We ran r2SCAN+rVV10 on CHF3 adsorbed on the clean m-HfO2(001) surface (associative (non-dissociative) adsorption at 0.95 nm⁻²) (remark: the surface is metastable, as it has a lower form; a bond of the surface opens) and found that its closest bonding distance of adsorbate F to surface Hf is 2.35 angstrom, its largest change in C-F bond length on adsorption is 0.062 angstrom and its largest change in C-H bond length on adsorption is -0.004 angstrom.